1. layered hexagonal (held flat) AlN with Zn on 16.7% of the cation sites and Ti on 16.7% of the cation sites, stress-free, one quasi-random Al32Zn8Ti8N48 cell: r2SCAN+rVV10 effective coordination number of N 4.5, mean interatomic distance from N to its bonded neighbors 1.969 Å
2. wurtzite-structure Al0.67Sc0.33N with 8.33% of its cation sites occupied by La, stress-free, one quasi-random Al28Sc16La4N48 cell: r2SCAN+rVV10 effective coordination number of N 3.6, mean interatomic distance from N to its bonded neighbors 1.971 Å
3. cubic rocksalt (B1) GaN with magnesium and niobium substituting 25% and 12.5% of the cations, respectively, stress-free, one quasi-random Ga30Mg12Nb6N48 cell: r2SCAN+rVV10 effective coordination number of N 5.7, mean interatomic distance from N to its bonded neighbors 2.126 Å
4. zinc blende Al0.75Sc0.25N with Gd on 8.33% of the cation sites, stress-free, one quasi-random Al32Sc12Gd4N48 cell: r2SCAN+rVV10 effective coordination number of N 3.7, mean interatomic distance from N to its bonded neighbors 1.956 Å
5. Ga0.75Sc0.25N in the flat-layer P6_3/mmc-type hexagonal structure (planarity imposed), 12.5% of cation sites occupied by Gd, stress-free, one quasi-random Ga30Sc12Gd6N48 cell: r2SCAN+rVV10 effective coordination number of N 3.9, mean interatomic distance from N to its bonded neighbors 2.048 Å
6. zinc blende AlN with Zn on 33.3% of the cation sites and V on 16.7% of the cation sites, stress-free, one quasi-random Al24Zn16V8N48 cell: r2SCAN+rVV10 effective coordination number of N 3.6, mean interatomic distance from N to its bonded neighbors 1.895 Å
7. Ca/Ti co-doped zinc-blende AlN (12.5% Ca and 12.5% Ti, as fractions of cation sites), stress-free, one quasi-random Al36Ca6Ti6N48 cell: r2SCAN+rVV10 effective coordination number of N 3.6, mean interatomic distance from N to its bonded neighbors 1.915 Å
8. cubic rocksalt (B1) Al0.67Sc0.33N with 12.5% indium substitution on the cation sublattice, stress-free, one quasi-random Al26Sc16In6N48 cell: r2SCAN+rVV10 effective coordination number of N 5.7, mean interatomic distance from N to its bonded neighbors 2.128 Å